PBE gives ScInN2 [R3m, no. 160] an elastic Debye temperature of 407.2 K.

PET-OMAD-S (machine-learned potential) predicts that Cs3KF4 [Pm-3m, no. 221] has an elastic Debye temperature of 188.2 K.

PBEsol predicts that hcp yttrium has an elastic Debye temperature of 249.2 K. As measured, Y (P63/mmc) has a Debye temperature of 256 K (hexagonal, low-temperature value).

PBEsol gives GaAlP2 [P3m1, no. 156] an elastic Debye temperature of 465.9 K.

PBEsol gives CdZnS2 [P3m1, no. 156] an elastic Debye temperature of 267.8 K.

PBEsol gives L12 LiAl3 an elastic Debye temperature of 570.3 K.

PBEsol gives CSiGe2 [P-4m2] an elastic Debye temperature of 520.1 K.

optB88-vdW predicts that B2 MgAu [Pm-3m, no. 221] has an elastic Debye temperature of 222.0 K.

PBEsol gives B2AlN3 [I-4m2, no. 119] an elastic Debye temperature of 1362 K.

PBEsol gives NbMo3 [P4/mmm, no. 123] an elastic Debye temperature of 442.7 K.

rev-vdW-DF2 gives AlBN2 [Pm, no. 6] an elastic Debye temperature of 814.3 K.

PBEsol predicts that WGeC2 [P-4m2, no. 115] has an elastic Debye temperature of 408.2 K.

PBEsol gives NaSrSb [P-62m, no. 189] an elastic Debye temperature of 246.4 K.

LDA predicts that CsYTe2 [R-3m, no. 166] has an elastic Debye temperature of 185.5 K.

PBEsol predicts that titanium orthosilicate [F-43m, no. 216] has an elastic Debye temperature of 453.2 K.

PBE gives fcc Ir [Fm-3m] an elastic Debye temperature of 416.3 K. Experimentally, it has a Debye temperature of 420 K (calorimetric, limit T to 0 K).

PBEsol gives TiWN [P3m1] an elastic Debye temperature of 516.3 K.

PET-OMAD-S (machine-learned potential) predicts that K3AgCl4 [Pm-3m, no. 221] has an elastic Debye temperature of 220.8 K.

PBEsol gives HfNbC2 [P4/mmm] (1 + 1 superlattice) an elastic Debye temperature of 650.4 K.

r²SCAN gives TiWC [P3m1] an elastic Debye temperature of 498.9 K.

PBEsol gives Mg2ZnTe3 [I-4m2] an elastic Debye temperature of 192.3 K.

LDA gives NaGe2 [P-3m1, no. 164] an elastic Debye temperature of 245.7 K.

PBEsol gives TaRuRhCu [P4mm, no. 99] an elastic Debye temperature of 377.5 K.

PBEsol gives In2AlN3 [P3m1, no. 156] an elastic Debye temperature of 454.1 K.

PBEsol gives NiB [Pnma] an elastic Debye temperature of 681.2 K.

PBEsol gives Ru2RhNi [P3m1, no. 156] an elastic Debye temperature of 480.3 K.

PBEsol gives hcp hafnium metal an elastic Debye temperature of 242.2 K. In the lab, it shows a Debye temperature of 252 K (hex).

PBEsol gives YScGaN3 [P3m1, no. 156] an elastic Debye temperature of 548.4 K.

PBEsol gives NiAs-type nickel bismuthide [P6_3/mmc, no. 194] an elastic Debye temperature of 242.4 K.

PBEsol predicts that D022 TaAl3 [I4/mmm] has an elastic Debye temperature of 521.1 K.

r²SCAN gives B2 YAu [Pm-3m] an elastic Debye temperature of 208.9 K.

r²SCAN predicts that NiAs-type nickel(II) selenide has an elastic Debye temperature of 252.3 K.